amorphous SiO2 with 4.1 OH per 100 Å² of surface, reaction O-H* + Hf(NMe2)4 → O-Hf(NMe2)3* + HNMe2 (Hf(NMe2)4 = tetrakis(dimethylamido)hafnium) at a full inhibitor layer of butyltrihydroxysilane (bound by Si(nBu)(OH)3 + H* → SiC4H11O2* + H2O; 2.8 per nm²), less one molecule per cell,, lateral cell area 1.45 nm², under 10 Pa of gas by transition-state theory on r²SCAN+rVV10 (remark: not checked against measurements; from a constrained structure, not a true saddle; one patch of a glass that a learned potential made; the slab has a lower form; with estimated vibrations) => log10 of net reaction events per site per second at 150 °C, disregarding competing reactions 4.1, log10 of net reaction events per site per second at 250 °C, disregarding competing reactions 4.1, log10 of net reaction events per site per second at 350 °C, disregarding competing reactions 4.0